{"compound": "monoclinic MnSb2S4", "method": "r²SCAN+rVV10", "density [g/cm³]": 4.31, "energy above competing phases [meV/atom]": 2, "cohesive energy [eV/atom]": 3.59, "experimental value": "MnSb2S4 (Pnma): density = 4.512 g/cm³ (single crystal, 295 K, X-ray density, single-crystal X-ray diffraction)"}
{"compound": "orthorhombic GdCrO3", "method": "r²SCAN+U", "remark": "without scattering by spins", "lattice thermal conductivity along a at 300 K by the Boltzmann equation in r2SCAN+U [W/(m K)]": 9.11, "lattice thermal conductivity along b at 300 K by the Boltzmann equation in r2SCAN+U [W/(m K)]": 9.58, "lattice thermal conductivity along c at 300 K by the Boltzmann equation in r2SCAN+U [W/(m K)]": 9.70, "lattice thermal conductivity in its best direction at 300 K by the Boltzmann equation in r2SCAN+U [W/(m K)]": 9.70, "mean lattice thermal conductivity with one isotope of each element at 300 K by the Boltzmann equation in r2SCAN+U [W/(m K)]": 9.56}